Relaxed structures from a DFT study of these cases:
- atomic P on the Ir(100) surface; 1.7 P atoms/nm²
- subsurface interstitial P under the Ir(100) surface; 1.7 P atoms/nm²
- inward diffusion of P at the Ir(100) surface; 1.7 P atoms/nm²
- the transition state for diffusion of P into the Ir(100) surface; 1.7 P atoms/nm²
- outward diffusion of P at the Ir(100) surface; 1.7 P atoms/nm²

They can include metastable forms, forms that only their symmetry keeps from distorting, and reference structures, such as a clean host or a free molecule. Many lattices were held, and may come from another functional. Learned potentials proposed many of the starting structures, and made any amorphous part.

A slab (48 Ir and 1 P atoms), relaxed in rev-vdW-DF2 with the first 16 atoms held:
49
Lattice="7.7231 0 0 0 7.7231 0 0 0 23.2" pbc="T T F"
Ir 1.931 0 5.5
Ir 5.792 0 5.5
Ir 0 1.931 5.5
Ir 3.862 1.931 5.5
Ir 1.931 3.862 5.5
Ir 5.792 3.862 5.5
Ir 0 5.792 5.5
Ir 3.862 5.792 5.5
Ir 0 0 7.431
Ir 3.862 0 7.431
Ir 1.931 1.931 7.431
Ir 5.792 1.931 7.431
Ir 0 3.862 7.431
Ir 3.862 3.862 7.431
Ir 1.931 5.792 7.431
Ir 5.792 5.792 7.431
Ir 1.931 0 9.35
Ir 5.792 0 9.353
Ir 0.003 1.928 9.351
Ir 3.859 1.928 9.35
Ir 1.931 3.862 9.353
Ir 5.793 3.861 9.355
Ir 0.003 5.795 9.35
Ir 3.86 5.794 9.35
Ir 3.864 0 11.292
Ir 7.722 0 11.293
Ir 1.931 1.932 11.293
Ir 5.793 1.935 11.289
Ir 3.866 3.861 11.288
Ir 7.719 3.861 11.289
Ir 1.931 5.79 11.292
Ir 5.793 5.788 11.288
Ir 1.931 -0.001 13.235
Ir 5.793 0 13.21
Ir 3.864 1.932 13.235
Ir 7.722 1.932 13.236
Ir 1.931 3.861 13.21
Ir 5.793 3.861 13.214
Ir 3.864 5.79 13.233
Ir 7.722 5.79 13.235
Ir 1.932 1.924 15.056
Ir 5.793 1.912 15.106
Ir 0.019 3.861 15.105
Ir 3.843 3.861 15.104
Ir 1.932 5.797 15.055
Ir 5.792 5.81 15.104
Ir 0.006 7.722 15.056
Ir 3.857 7.722 15.055
P 5.792 3.862 16.502

A slab (48 Ir and 1 P atoms), relaxed in rev-vdW-DF2 with the first 16 atoms held:
49
Lattice="7.7231 0 0 0 7.7231 0 0 0 23.2" pbc="T T F"
Ir 1.931 0 5.5
Ir 5.792 0 5.5
Ir 0 1.931 5.5
Ir 3.862 1.931 5.5
Ir 1.931 3.862 5.5
Ir 5.792 3.862 5.5
Ir 0 5.792 5.5
Ir 3.862 5.792 5.5
Ir 0 0 7.431
Ir 3.862 0 7.431
Ir 1.931 1.931 7.431
Ir 5.792 1.931 7.431
Ir 0 3.862 7.431
Ir 3.862 3.862 7.431
Ir 1.931 5.792 7.431
Ir 5.792 5.792 7.431
Ir 0 1.923 9.344
Ir 3.862 1.928 9.328
Ir 0 5.792 9.328
Ir 1.938 3.865 9.351
Ir 5.785 3.865 9.351
Ir 3.862 5.791 9.36
Ir 1.934 7.718 9.353
Ir 5.79 7.718 9.353
Ir 3.862 0.01 11.293
Ir 1.944 1.938 11.322
Ir 5.78 1.938 11.322
Ir 0.001 3.887 11.32
Ir 3.862 3.858 11.277
Ir 1.926 5.791 11.293
Ir 5.799 5.791 11.293
Ir 0 7.72 11.312
P 0 1.93 12.709
Ir 3.862 1.965 13.181
Ir 3.863 5.749 13.225
Ir 0.002 5.848 13.22
Ir 1.909 3.898 13.271
Ir 5.817 3.899 13.271
Ir 1.996 7.695 13.262
Ir 5.73 7.695 13.261
Ir 0.002 2.671 14.896
Ir 0.002 0.081 15.066
Ir 3.863 3.896 15.09
Ir 1.853 5.791 15.114
Ir 5.873 5.79 15.114
Ir 3.863 7.374 15.246
Ir 2.36 1.772 15.27
Ir 5.366 1.772 15.269
Ir 0.002 4.689 16.242

A slab (48 Ir and 1 P atoms), relaxed in rev-vdW-DF2 with the first 16 atoms held:
49
Lattice="7.7231 0 0 0 7.7231 0 0 0 23.2" pbc="T T F"
Ir 1.931 0 5.5
Ir 5.792 0 5.5
Ir 0 1.931 5.5
Ir 3.862 1.931 5.5
Ir 1.931 3.862 5.5
Ir 5.792 3.862 5.5
Ir 0 5.792 5.5
Ir 3.862 5.792 5.5
Ir 0 0 7.431
Ir 3.862 0 7.431
Ir 1.931 1.931 7.431
Ir 5.792 1.931 7.431
Ir 0 3.862 7.431
Ir 3.862 3.862 7.431
Ir 1.931 5.792 7.431
Ir 5.792 5.792 7.431
Ir 0 1.931 9.329
Ir 3.861 1.932 9.301
Ir 0 5.792 9.302
Ir 1.942 3.873 9.357
Ir 5.781 3.873 9.357
Ir 3.861 5.793 9.375
Ir 1.942 7.712 9.356
Ir 5.781 7.712 9.357
Ir 3.861 0.016 11.316
Ir 1.99 1.931 11.302
Ir 5.732 1.931 11.302
Ir 3.862 3.846 11.316
Ir 0 3.921 11.302
Ir 1.915 5.792 11.317
Ir 5.807 5.793 11.316
Ir 0.001 7.663 11.302
P 0.001 1.931 12.45
Ir 3.862 5.792 13.184
Ir 1.906 0.024 13.314
Ir 5.817 0.024 13.314
Ir 3.861 1.931 13.259
Ir 1.907 3.836 13.314
Ir 5.817 3.837 13.314
Ir 0.001 5.791 13.259
Ir 0 1.939 14.613
Ir 3.862 3.959 15.111
Ir 2.03 5.793 15.111
Ir 5.696 5.793 15.111
Ir 3.863 7.624 15.111
Ir 2.356 1.929 15.425
Ir 5.368 1.931 15.423
Ir 0.001 4.291 15.428
Ir 0.001 7.304 15.42

A slab (48 Ir and 1 P atoms), relaxed in rev-vdW-DF2 with the first 16 atoms held:
49
Lattice="7.7231 0 0 0 7.7231 0 0 0 23.2" pbc="T T F"
Ir 1.931 0 5.5
Ir 5.792 0 5.5
Ir 0 1.931 5.5
Ir 3.862 1.931 5.5
Ir 1.931 3.862 5.5
Ir 5.792 3.862 5.5
Ir 0 5.792 5.5
Ir 3.862 5.792 5.5
Ir 0 0 7.431
Ir 3.862 0 7.431
Ir 1.931 1.931 7.431
Ir 5.792 1.931 7.431
Ir 0 3.862 7.431
Ir 3.862 3.862 7.431
Ir 1.931 5.792 7.431
Ir 5.792 5.792 7.431
Ir 0.003 5.796 9.344
Ir 1.928 7.719 9.344
Ir 5.795 0.002 9.353
Ir 0.002 1.929 9.354
Ir 3.852 1.919 9.369
Ir 1.929 3.864 9.354
Ir 5.802 3.873 9.369
Ir 3.858 5.791 9.353
Ir 1.923 1.929 11.274
Ir 5.797 1.938 11.308
Ir 0.008 3.863 11.274
Ir 3.857 3.855 11.309
Ir 1.943 5.796 11.289
Ir 5.78 5.798 11.286
Ir 3.873 7.717 11.286
Ir 7.711 7.72 11.289
Ir 1.941 0.012 13.204
Ir 5.801 0.006 13.214
Ir 0.015 1.929 13.216
Ir 1.916 3.863 13.216
Ir 3.854 5.786 13.215
Ir 7.713 5.781 13.204
Ir 3.86 1.937 13.252
Ir 5.794 3.855 13.251
Ir 1.907 5.807 15.036
Ir 0.022 7.709 15.036
Ir 1.909 1.946 15.062
Ir 0.022 3.847 15.062
Ir 5.841 5.835 15.092
Ir 3.813 7.68 15.092
P 4.828 2.894 15.177
Ir 5.797 1.116 16.1
Ir 3.856 4.674 16.095

A slab (48 Ir and 1 P atoms), relaxed in rev-vdW-DF2 with the first 16 atoms held:
49
Lattice="7.7231 0 0 0 7.7231 0 0 0 23.2" pbc="T T F"
Ir 1.931 0 5.5
Ir 5.792 0 5.5
Ir 0 1.931 5.5
Ir 3.862 1.931 5.5
Ir 1.931 3.862 5.5
Ir 5.792 3.862 5.5
Ir 0 5.792 5.5
Ir 3.862 5.792 5.5
Ir 0 0 7.431
Ir 3.862 0 7.431
Ir 1.931 1.931 7.431
Ir 5.792 1.931 7.431
Ir 0 3.862 7.431
Ir 3.862 3.862 7.431
Ir 1.931 5.792 7.431
Ir 5.792 5.792 7.431
Ir 1.932 3.866 9.346
Ir 0.004 5.792 9.349
Ir 3.857 5.792 9.348
Ir 1.932 7.719 9.346
Ir 0.006 1.931 9.359
Ir 3.852 1.931 9.359
Ir 5.793 3.872 9.361
Ir 5.793 7.713 9.361
Ir 3.867 0.011 11.289
Ir 7.722 0.011 11.284
Ir 1.934 1.931 11.296
Ir 5.798 1.931 11.314
Ir 3.867 3.85 11.289
Ir 7.722 3.85 11.284
Ir 1.932 5.792 11.287
Ir 5.791 5.792 11.286
Ir 0.002 1.931 13.21
Ir 3.865 1.931 13.225
Ir 1.932 3.877 13.22
Ir 5.796 3.869 13.227
Ir 3.848 5.793 13.229
Ir 7.718 5.792 13.225
Ir 1.932 7.708 13.22
Ir 5.796 7.716 13.226
Ir 5.795 5.793 15.049
Ir 7.717 0.012 15.067
Ir 1.905 1.931 15.072
Ir 7.718 3.85 15.067
Ir 3.865 3.87 15.091
Ir 1.889 5.792 15.054
Ir 3.865 7.715 15.092
P 4.684 1.931 15.969
Ir 6.864 1.931 16.364
